CaCoCmO4 (I4mm) / r2SCAN+U / valence-band hole effective mass within the ab plane: 3.4 m_e / hole mass parallel to the c-axis: 4.4 m_e
indium niobate (InNbO4) (Pnc2, #30) / r²SCAN / hole mass parallel to the c-axis: 1.3 m_e / hole effective mass along the a axis: 1.9 m_e / hole effective mass along [010]: 11 m_e
Br6NpSb (C2, #5) / r2SCAN+rVV10 / hole mass parallel to the c-axis: 30 m_e
C16H16Se2 (P2_1/c, #14) / r2SCAN+rVV10 / mh* normal to the bc plane: 3.8 m_e / hole effective mass along [010]: 4.3 m_e / hole mass parallel to the c-axis: 13 m_e
Co3O16Te2Ti3 (Cm, #8) / r2SCAN+U / hole effective mass along the a axis: 2.8 m_e / hole effective mass along [010]: 3.2 m_e
boron diselenide (BSe2) (P2_1/c, #14) / r2SCAN+rVV10 / hole effective mass along [010]: 1.3 m_e / hole effective mass at 3° from the c axis: 3.2 m_e / hole effective mass at 3° from the normal to the bc plane: 20 m_e
CK2LuO7P (P2_1/m, #11) / r²SCAN / effective hole mass 2° away from the [10−1] direction: 28 m_e / hole effective mass along [010]: 43 m_e / mh* (28° from a): 44 m_e
Ac2LaO6Rb3 (C2/m, #12) / r²SCAN / mh* (5° from a): 1.3 m_e / hole effective mass along [010]: 1.4 m_e / hole mass 5° off the ab-plane normal: 2.3 m_e